Simulation summary

trigonal Cd2HgZn3S6 in P3m1, No. 156, +1% biaxial strain in the (10-10) plane / DFT-r2SCAN / average volume per atom: 22.7 A^3/atom
AgAlSiSe4 in I-4 / DFT-r2SCAN (remark: without LO-TO splitting) / top zone-centre optical mode: 415 cm⁻¹
Mg2SnSiN4 in I-4 / mBEEF / m_h* (harmonic average over directions): 1.119 m₀
tetragonal SmOsGe3 in I4mm, No. 107 / PBEsol+SOC / net spin moment: 1.11 μB per atom
monoclinic Cu5In in P2/m, No. 10 / DFT-r2SCAN (remark: doubtful: two programs disagree under PBEsol) / unit-cell edge length b: 3.828 angstrom
Ti2WAl5 in Pmm2 / MACE-MPA-0 (machine-learned potential) / frequency of the lowest Γ-point optical mode (negative values denote imaginary frequencies): 117.6 cm⁻¹
trigonal CaIr2O6 in P-31m, No. 162 / MACE-MPA-0 (machine-learned potential) / frequency of the lowest Γ-point optical mode (negative values denote imaginary frequencies): 127.5 cm⁻¹
tetragonal LiInO2 in I-42d, No. 122 / MGGAC (remark: doubtful) / m_h* (harmonic average over directions): 0.983 m₀
Zr2V2CN in P2/m / SevenNet-0 (machine-learned potential) / average volume per atom: 14.0 A^3/atom
tetragonal NiPdSi4 in P4/mmm, No. 123 / WC (remark: doubtful: it includes the strain energy of another functional's geometry) / NiSi2–PdSi2 mixing energy (Fm-3m endmembers as reference): 14.41 meV atom⁻¹
hexagonal BI3 in P6_3/m, No. 176, at 2 GPa / r²SCAN+D3(BJ) (remark: without LO-TO splitting) / top zone-centre optical mode: 696 cm⁻¹
zircon-type TiSiO4 / GW (G₀W₀@HSE06) / calculated electronic band gap: 4.95 eV
tetragonal MgAg2SnTe4 in I-4, No. 82, -1.2% uniaxial strain along [100] / DFT-PBEsol / strain energy: 0.320 meV atom⁻¹ / applied uniaxial stress (σ > 0 for tension): -0.253 GPa
monoclinic ordered MoS0.5Se1.5 in C2/m, No. 12 / BEEF-vdW (remark: doubtful: it includes the strain energy of another functional's geometry) / heat of formation: -0.45 eV atom⁻¹
monoclinic Cu2SnS3 / DFT-HSE06 / calculated electronic band gap: 0.54 eV
tetragonal CrMoCo8 in P4/m, No. 83 / DFT-PBEsol (remark: doubtful) / frequency of the lowest Γ-point optical mode (negative values denote imaginary frequencies): 159.9 cm⁻¹